{"formula": "ZrSi2", "sg": "Cmcm", "case": "migration of the molybdenum interstitial, c < a < b setting", "xc": "RPBE on r²SCAN geometries", "remark": "not checked against measurements", "migration barrier (within the (010) plane) [eV]": 3.03, "upper bound on the migration barrier (in all three dimensions) [eV]": 5.28, "solution energy at the highest saddle (against bulk Mo) [eV]": 4.37}
{"formula": "diffusion of the pair of substitutional Ti and a vacancy on Si sites along the (114)[1-10] symmetric tilt grain boundary in C11b WSi2", "xc": "DFT-PBEsol", "remark": "not checked against measurements", "migration barrier (along [1-10]) [eV]": 2.13, "migration barrier (along [22-1]) [eV]": 4.26, "migration barrier in the easiest direction minus the bulk's [eV]": 0.89, "migration barrier in the easiest direction minus the bulk's, plus the segregation energy [eV]": -1.94}
{"formula": "Mo3Si", "sg": "Pm-3n", "case": "migration of the iridium interstitial", "xc": "DFT (r2SCAN)", "remark": "not checked against measurements", "migration barrier (in all three dimensions) [eV]": 1.49, "solution energy at the highest saddle (against bulk Ir) [eV]": 7.27}
{"formula": "Mo2C", "sg": "Pbcn", "case": "migration of the titanium interstitial, a < c < b", "xc": "optB86b-vdW on r²SCAN geometries", "remark": "not checked against measurements", "migration barrier (along [001]) [eV]": 1.00, "migration barrier (in all three dimensions) [eV]": 1.22, "solution energy at the highest saddle (against bulk Ti) [eV]": 4.94}
{"formula": "rutile SnO2", "sg": "P42/mnm", "case": "Be migration by the interstitial mechanism, path: the lowest for long-range travel along one line, charge +2", "xc": "DFT-PBEsol", "remark": "not checked against measurements", "migration barrier [eV]": 0.73, "migration volume (positive if pressure raises the barrier) [Å³]": 0.4, "slope of the migration barrier with tensile biaxial strain in the (001) plane [meV/%]": -41, "slope of the migration barrier with tensile strain under uniaxial stress along [100] (minimum over orientations) [meV/%]": -15, "slope of the migration barrier with tensile strain under uniaxial stress along [100] (maximum over orientations) [meV/%]": 0}
{"formula": "Ta2C", "sg": "P-3m1", "case": "gold diffusing by the vacancy mechanism, replacing tantalum, with a tantalum-site vacancy as its partner", "xc": "optB86b-vdW on r²SCAN geometries", "remark": "not checked against measurements; activation energies built on it missed their lab check", "migration barrier (within the (001) plane) [eV]": 2.92, "upper bound on the migration barrier (in all three dimensions) [eV]": 4.85, "top of the highest hop in which the guest moves (above the lowest guest-vacancy pair) [eV]": 2.08}
{"formula": "NbSi2", "sg": "P6222", "case": "germanium diffusing by the vacancy mechanism, replacing silicon, with a silicon-site vacancy as its partner", "xc": "optB86b-vdW on r²SCAN geometries", "remark": "not checked against measurements; activation energies built on it missed their lab check", "migration barrier (within the (001) plane) [eV]": 0.81, "upper bound on the migration barrier (in all three dimensions) [eV]": 0.82, "top of the highest hop in which the guest moves (above the lowest guest-vacancy pair) [eV]": 0.43}
{"formula": "CoSi2", "sg": "Fm-3m", "case": "zinc diffusing by the vacancy mechanism, replacing silicon, with a silicon-site vacancy as its partner", "xc": "PBEsol on r²SCAN geometries", "remark": "not checked against measurements; a structure wasn't relaxed in its final electronic state; an upper bound; activation energies built on it missed their lab check", "migration barrier (in all three dimensions) [eV]": 1.43, "top of the highest hop in which the guest moves (above the lowest guest-vacancy pair) [eV]": 0.93}
{"formula": "diffusion of the Ni self-interstitial along the coincidence interface of NiAl(110) with Ta-terminated WC-type TaN(0001)", "case": "near-coincidence 13:20 cell, rotated through 16.1°, TaN layer under 1.5% and -0.6% in-plane strain", "xc": "DFT (r2SCAN)", "remark": "this method missed its lab check; an idealized interface", "migration barrier (along [001]) [eV]": 1.49, "migration barrier (along [1-10]) [eV]": 1.49, "migration barrier in the easiest direction minus the bulk's [eV]": 1.27, "migration barrier in the easiest direction minus the bulk's, plus the segregation energy [eV]": -1.43}
{"formula": "diffusion of the F interstitial or interstitialcy along the Σ7 (21-30) twin boundary in WC-type TaN", "xc": "DFT-PBEsol", "remark": "not checked against measurements", "migration barrier (along [0001]) [eV]": 1.62, "migration barrier (along [4-510]) [eV]": 4.09, "migration barrier in the easiest direction minus the bulk's [eV]": -1.65, "migration barrier in the easiest direction minus the bulk's, plus the segregation energy [eV]": -5.72}
{"formula": "Ta4N3", "sg": "I4/mmm", "case": "migration of the cadmium interstitial, rock-salt (B1) derivative with ordered vacancies", "xc": "DFT (r2SCAN)", "remark": "not checked against measurements; the ideal crystal is unstable in this method", "migration barrier (within the (001) plane) [eV]": 3.74, "upper bound on the migration barrier (in all three dimensions) [eV]": 5.13, "solution energy at the highest saddle (against bulk Cd) [eV]": 12.17}
{"formula": "TaC", "sg": "Fm-3m", "case": "Be migration by the interstitial mechanism", "xc": "RPBE on r²SCAN geometries", "remark": "not checked against measurements", "migration barrier (in all three dimensions) [eV]": 2.18, "solution energy at the highest saddle (against bulk Be) [eV]": 5.67}
{"formula": "anatase TiO2", "sg": "I41/amd", "case": "Ag migration by the interstitial mechanism, path: the lowest for long-range travel, charge +2", "xc": "DFT (r2SCAN)", "remark": "not checked against measurements", "migration barrier [eV]": 1.00, "migration volume (positive if pressure raises the barrier) [Å³]": 4.5}
{"formula": "NiSi", "sg": "Pnma", "case": "Ni_i", "xc": "RPBE", "remark": "the same calculation in r2SCAN missed its lab check on diffusion in compounds; the path runs obliquely to this direction", "migration barrier (along a) [eV]": 1.87, "activation energy of diffusion, formation plus migration (along a, stoichiometric crystal at 300 °C) [eV]": 3.09}
{"formula": "sphalerite (ZnS)", "case": "migration of the germanium interstitial, path: the lowest for long-range travel, charge 0", "xc": "DFT (r2SCAN)", "remark": "not checked against measurements", "migration barrier [eV]": 0.62}
{"formula": "TiTaN2", "sg": "I41/amd", "case": "migration of the beryllium interstitial, chemically ordered alloy", "xc": "RPBE on r²SCAN geometries", "remark": "not checked against measurements", "migration barrier (along [100]) [eV]": 1.58, "migration barrier (in all three dimensions) [eV]": 1.69, "solution energy at the highest saddle (against bulk Be) [eV]": 5.25}
{"formula": "diffusion of the pair of substitutional Cl and a vacancy on Ir sites along the Σ3 (111)[1-10] symmetric tilt grain boundary in CsCl-type IrAl", "xc": "DFT (r2SCAN)", "remark": "not checked against measurements; a lower path may exist", "migration barrier (along [1-10]) [eV]": 3.22, "migration barrier (along [11-2]) [eV]": 3.22, "migration barrier in the easiest direction minus the bulk's [eV]": -1.69, "migration barrier in the easiest direction minus the bulk's, plus the segregation energy [eV]": -4.54}
{"formula": "diffusion of the interstitial C in bulk C54 TiSi2", "xc": "RPBE", "remark": "the same calculation in r2SCAN missed its lab check", "migration barrier [eV]": 0.84}
{"formula": "AuAl2", "sg": "Fm-3m", "case": "molybdenum diffusing by the vacancy mechanism, replacing aluminum, with an aluminum-site vacancy as its partner", "xc": "DFT (r2SCAN)", "remark": "not checked against measurements; activation energies built on it missed their lab check", "migration barrier (in all three dimensions) [eV]": 2.16, "top of the highest hop in which the guest moves (above the lowest guest-vacancy pair) [eV]": 2.16}
{"formula": "Al", "sg": "Fm-3m", "case": "hafnium diffusing by the vacancy mechanism, replacing aluminum, with an aluminum-site vacancy as its partner", "xc": "PBEsol on r²SCAN geometries", "remark": "not checked against measurements", "migration barrier (in all three dimensions) [eV]": 1.42, "top of the highest hop in which the guest moves (above the lowest guest-vacancy pair) [eV]": 1.42, "solute-vacancy binding energy (positive if they attract) [eV]": 0.10}
{"formula": "TiB2", "sg": "P6/mmm", "case": "Sn migration by the vacancy mechanism, on Ti's site, paired with a vacancy of Ti", "xc": "RPBE on r²SCAN geometries", "remark": "not checked against measurements; an upper bound; activation energies built on it missed their lab check", "migration barrier (within the (001) plane) [eV]": 5.48, "upper bound on the migration barrier (in all three dimensions) [eV]": 8.51, "top of the highest hop in which the guest moves (above the lowest guest-vacancy pair) [eV]": 1.13}
{"formula": "ZrC", "sg": "Fm-3m", "case": "migration of the palladium interstitial", "xc": "DFT (r2SCAN)", "remark": "not checked against measurements", "migration barrier (in all three dimensions) [eV]": 2.00, "solution energy at the highest saddle (against bulk Pd) [eV]": 7.92, "energy of the true interstitial above the lowest form, where it takes a host atom's site [eV]": 1.41, "migration barrier as a true interstitial, never resting on a host atom's site [eV]": 0.59}
{"formula": "rhombohedral LaAlO3", "sg": "R-3c", "case": "migration of the germanium interstitial, path: the lowest for long-range travel along one line, charge +4", "xc": "DFT-PBEsol", "remark": "not checked against measurements", "migration barrier [eV]": 1.16}
{"formula": "Ti5Si3", "sg": "P63/mcm", "case": "Os migration by the vacancy mechanism, on Ti's site, paired with a vacancy of Ti", "xc": "DFT (r2SCAN)", "remark": "not checked against measurements; activation energies built on it missed their lab check", "migration barrier (along [001]) [eV]": 3.35, "upper bound on the migration barrier (in all three dimensions) [eV]": 3.87, "top of the highest hop in which the guest moves (above the lowest guest-vacancy pair) [eV]": 3.35}
{"formula": "diffusion of the pair of substitutional S and a vacancy on Al sites along the Σ3 (111)[1-10] symmetric tilt grain boundary in CsCl-type RuAl", "xc": "DFT-PBEsol", "remark": "not checked against measurements; a path might leave an antisite behind; a lower path may exist", "migration barrier (along [1-10]) [eV]": 2.15, "migration barrier (along [11-2]) [eV]": 2.15}
{"formula": "Ni2Si", "sg": "Pnma", "case": "vanadium diffusing by the vacancy mechanism, Ni-site species + V_Ni pair, cell setting with b < a < c", "xc": "RPBE on r²SCAN geometries", "remark": "not checked against measurements; activation energies built on it missed their lab check", "migration barrier (along [010]) [eV]": 1.53, "upper bound on the migration barrier (in all three dimensions) [eV]": 1.82, "top of the highest hop in which the guest moves (above the lowest guest-vacancy pair) [eV]": 1.21}
{"formula": "Ta2AlC", "sg": "P63/mmc", "case": "migration of the platinum interstitial", "xc": "PBEsol on r²SCAN geometries", "remark": "not checked against measurements", "migration barrier (within the (001) plane) [eV]": 0.62, "upper bound on the migration barrier (in all three dimensions) [eV]": 11.03, "solution energy at the highest saddle (against bulk Pt) [eV]": 0.51}
{"formula": "Os", "sg": "P63/mmc", "case": "manganese diffusing by the vacancy mechanism, replacing osmium, with an osmium-site vacancy as its partner", "xc": "PBEsol on r²SCAN geometries", "remark": "not checked against measurements", "migration barrier (within the (001) plane) [eV]": 2.87, "upper bound on the migration barrier (in all three dimensions) [eV]": 2.94, "top of the highest hop in which the guest moves (above the lowest guest-vacancy pair) [eV]": 1.83, "solute-vacancy binding energy (positive if they attract) [eV]": -0.17}
{"formula": "cubic Sc2O3", "sg": "Ia-3", "case": "migration of the calcium interstitial, path: the lowest for long-range travel, charge +2", "xc": "DFT-PBEsol", "remark": "not checked against measurements", "migration barrier [eV]": 2.15, "migration volume (positive if pressure raises the barrier) [Å³]": 5.4, "slope of the migration barrier with tensile biaxial strain in the (001) plane (minimum over orientations) [meV/%]": -184, "slope of the migration barrier with tensile biaxial strain in the (001) plane (maximum over orientations) [meV/%]": 5, "slope of the migration barrier with tensile strain under uniaxial stress along [110] (minimum over orientations) [meV/%]": -138, "slope of the migration barrier with tensile strain under uniaxial stress along [110] (maximum over orientations) [meV/%]": 73}
{"formula": "MoSi2", "sg": "I4/mmm", "case": "Mn migration by the vacancy mechanism, on Mo's site, paired with a vacancy of Mo", "xc": "optB86b-vdW on r²SCAN geometries", "remark": "not checked against measurements; an upper bound; a lower path may be missing; activation energies built on it missed their lab check", "migration barrier (within the (001) plane) [eV]": 5.87, "top of the highest hop in which the guest moves (above the lowest guest-vacancy pair) [eV]": 4.56}
{"formula": "diffusion of the interstitial H along the Σ5 (210)[001] symmetric tilt grain boundary in diamond-cubic Si", "case": "charge 0", "xc": "DFT (r2SCAN)", "remark": "not checked against measurements", "migration barrier (along [001]) [eV]": 0.38}
{"formula": "VN", "sg": "P-6m2", "case": "Au migration by the vacancy mechanism, on N's site, paired with a vacancy of N", "xc": "DFT (r2SCAN)", "remark": "not checked against measurements; an upper bound; activation energies built on it missed their lab check", "migration barrier (within the (001) plane) [eV]": 3.79, "upper bound on the migration barrier (in all three dimensions) [eV]": 3.83, "top of the highest hop in which the guest moves (above the lowest guest-vacancy pair) [eV]": 1.65}